First-principles data

half-Heusler LiInSn by the RPA on a second structure type (on r2SCAN's orbitals) -> relative energy of the ZrBeSi-type form by the RPA 75 meV per atom, absolute RPA energy difference from the ZrBeSi-type form 75 meV per atom